First-principles data

- InNi₂Lu₂ in P4/mbm, No. 127, (100) surface, 10.8 Å thick: optB88-vdW work function φ 3.30 eV
- ScPdIn2, (001) film, about 11 Å thick (on the ordered crystal's own axes), with Sn for the outermost In: r2SCAN work function φ 4.54 eV
- VInSe₂ in P6̄m2, No. 187, (112̄0) surface, 8.2 Å thick: HISS work function φ 5.02 eV
- AgCu9 in C2/m, (100) surface, 16.2 Å film: vdW-DF3-opt2 work function φ 4.58 eV